{"formula": "Si0.5Ge0.5(100)-(2×1), with one H on each dimer atom, after replacing 0.8 H per nm² by F", "case": "reaction H(surface) + HF(g) → F(surface) + H2(g), 1.23 nm² cell", "xc": "r2SCAN+rVV10", "remark": "this method missed its lab check on metals; one random arrangement of the alloy", "mean reaction energy (from zero up to this coverage) [eV]": -1.03}